monoclinic GeSe3Sr (C2/m) by DFT (PBEsol) (remark: without LO-TO splitting) → maximum zone-center phonon frequency (no LO-TO splitting) 301 1/cm
tetragonal As2MnPdSr (I-4m2) by MACE-MPA-0 (machine-learned potential) (remark: doubtful: it relaxed to a cell whose proportions differ from the given one's by over 8%; without LO-TO splitting) → maximum zone-center phonon frequency (no LO-TO splitting) 172 1/cm
cubic AlCoCuNi (F-43m) by EAM (force field) (remark: without LO-TO splitting) → maximum zone-center phonon frequency (no LO-TO splitting) 306 1/cm
orthorhombic S2TeTl2 (Cmc2_1) by DFT (PBEsol) (remark: without LO-TO splitting) → maximum zone-center phonon frequency (no LO-TO splitting) 286 1/cm
tetragonal Al2Sc2Zn (P4/mbm) by PET-OMat-S (machine-learned potential) (remark: without LO-TO splitting) → maximum zone-center phonon frequency (no LO-TO splitting) 374 1/cm
tetragonal AgLa2Sn2 (P4/mbm) by DFT (PBEsol) (remark: without LO-TO splitting) → maximum zone-center phonon frequency (no LO-TO splitting) 170 1/cm
tetragonal GeTaTi2 (P4/mmm) by DFT (PBEsol) (remark: without LO-TO splitting) → maximum zone-center phonon frequency (no LO-TO splitting) 257 1/cm
tetragonal Al4Ni3Ti (I4/mmm) by SevenNet-0 (machine-learned potential) (remark: without LO-TO splitting) → maximum zone-center phonon frequency (no LO-TO splitting) 345 1/cm
hexagonal La2PtSe (P6_3/mmc) by PET-OMAD-S (machine-learned potential) (remark: without LO-TO splitting) → maximum zone-center phonon frequency (no LO-TO splitting) 158 1/cm
monoclinic BiLaO2Se (P2_1/m) by DFT (PBEsol) (remark: without LO-TO splitting) → maximum zone-center phonon frequency (no LO-TO splitting) 437 1/cm
cubic Ge2RuW (Fm-3m) by PET-MAD-S 1.6 (machine-learned potential) (remark: without LO-TO splitting) → maximum zone-center phonon frequency (no LO-TO splitting) 208 1/cm
orthorhombic Ni3V2 (Cmcm) by MEAM (force field) (remark: without LO-TO splitting) → maximum zone-center phonon frequency (no LO-TO splitting) 359 1/cm